Calculated properties

| crystal | case | method | remark | thermochemical reaction threshold ΔE(0 K) [eV] |
|---|---|---|---|---|
| gas-phase dissociative electron attachment e⁻ + PhEt → C8H9 (SMILES C[CH]c1ccccc1) + H⁻ | parent molecule: ethylbenzene | PBE0-D3(BJ)//ωB97X-D3(BJ) | not checked against measurements | 2.93 |